2H-WS2 (space group P6_3/mmc), scheme: MBD-FI, parts: layers by HSE06+TS (on r2SCAN+D4's structures) -> exfoliation energy per unit area (HSE06+TS-vdW) 34.3 meV/Å^2
MgSn18S41 (space group P1), scheme: MBD-FI, parts: layers by HSE06+TS (on r2SCAN+rVV10's structures) -> exfoliation energy per unit area (HSE06+TS-vdW) 9.8 meV/Å^2